Relaxed structures from a DFT study of the reaction Si2Cl6 → SiCl3* + SiCl3* (dissociative adsorption; SiCl3 = trichlorosilyl) on bare monoclinic HfO2(-111)

They can include metastable forms, forms that only their symmetry keeps from distorting, and reference structures, such as a clean host or a free molecule. Many lattices were held, and may come from another functional. Learned potentials proposed many of the starting structures, and made any amorphous part.

A slab (6 Cl, 36 Hf, 72 O and 2 Si atoms), relaxed in r2SCAN+rVV10 with the first 36 atoms held:
116
Lattice="11.8704 0 0 -4.9449 11.0328 0 0 0 25" pbc="T T F"
O 7.925 3.174 6
O 2.319 6.852 6
O -3.286 10.529 6
O 10.59 0.415 6.448
O 4.985 4.093 6.448
O -0.62 7.771 6.448
O 4.385 0.5 6.553
O -1.22 4.177 6.553
O 5.045 7.855 6.553
O 8.164 0.628 6.949
Hf 9.442 2.306 6.904
O 2.559 4.306 6.949
Hf 3.837 5.984 6.904
O -3.046 7.983 6.949
Hf -1.768 9.662 6.904
O 1.771 1.988 7.136
O 8.036 5.665 7.136
O 2.431 9.343 7.136
Hf 3.791 2.556 7.16
Hf -1.815 6.234 7.16
Hf 4.451 9.911 7.16
Hf 6.25 0.095 7.445
Hf 0.579 0.316 7.425
Hf 0.645 3.773 7.445
Hf 6.844 3.994 7.425
Hf 6.91 7.45 7.445
Hf 1.239 7.671 7.425
O 5.826 2.099 7.943
O 0.221 5.776 7.943
O 6.486 9.454 7.943
O -0.571 2.208 8.154
O 5.695 5.886 8.154
O 0.089 9.564 8.154
O 8.513 3.061 8.492
O 2.908 6.738 8.492
O -2.697 10.416 8.492
O 3.734 2.886 9.129
O -1.871 6.561 9.136
O 4.395 10.224 9.128
O 6.621 0.185 9.493
O 1.033 3.868 9.507
O 7.297 7.53 9.501
O 0.232 0.255 9.737
O 6.491 3.932 9.723
O 0.876 7.609 9.732
Hf 5.475 2.017 10.027
Hf -0.123 5.712 10.036
Hf 6.152 9.376 10.036
O 4.202 0.426 10.225
O -1.385 4.101 10.2
O 4.894 7.775 10.245
Hf -0.275 2.241 10.267
Hf 5.987 5.902 10.26
Hf 0.355 9.595 10.268
O 9.645 1.669 10.549
Hf 8.545 3.521 10.484
Hf 2.943 7.215 10.506
O -1.6 9.019 10.54
Hf -2.682 10.871 10.522
O 4.033 5.355 10.559
Hf 8.375 0.084 10.711
Hf 2.768 3.76 10.74
Hf -2.841 7.426 10.763
O 1.771 1.83 11.044
O 8.045 5.495 11.022
O 2.395 9.197 11.005
O 7.217 1.907 11.266
O 1.634 5.635 11.291
O -4.017 9.25 11.319
O 4.518 2.897 11.628
O 5.18 10.277 11.622
O -1.098 6.562 11.655
O -0.256 2.71 12.269
O 6 6.211 12.299
O 0.309 9.992 12.284
O 8.812 3.537 12.603
O 3.294 7.312 12.703
O -2.452 10.902 12.682
O 2.417 3.695 12.81
O -3.256 7.308 12.845
O 3.094 11.001 12.788
Hf 1.94 9.191 13.207
Hf 1.416 1.777 13.328
Hf 7.571 1.969 13.325
Hf 7.751 5.362 13.29
Hf 2.027 5.704 13.332
Hf -3.66 9.311 13.388
O 0.167 0.091 13.592
Hf 4.456 3.199 13.604
Hf -1.127 6.881 13.645
Hf 5.126 10.652 13.587
O 6.497 3.733 13.678
O 0.903 7.484 13.664
O 5.662 1.42 13.803
O 0.138 5.135 13.829
O 6.099 8.805 13.835
Hf -1.176 3.463 13.86
Hf 5.158 6.933 13.907
O -1.705 8.869 14.014
Hf -0.596 10.826 13.974
O 9.458 1.6 14.188
O 3.882 5.221 14.239
O 3.235 1.752 14.311
O -2.3 5.295 14.299
O 3.575 9.371 14.693
O 0.306 2.557 14.77
O 6.716 6.191 14.775
O -0.934 10.504 15.98
Cl -3.679 9.119 16.197
Si 3.719 9.332 16.292
Cl -0.838 7.39 16.49
Cl 4.385 7.427 16.714
Si -1.641 9.308 16.699
Cl 5.206 10.668 16.713
Cl 2.127 9.716 17.441
Cl -1.678 9.563 18.713
